| compound | space group | theory | remark | atomic volume [Å3/atom] |
|---|---|---|---|---|
| CrGa$_{3}$ | I4/mmm, #139 | r2SCAN meta-GGA | not the ground state | 15 |
| MnCo$_{3}$ | R$\bar{3}$m, #166 | SevenNet-0 (machine-learned potential) | - | 10 |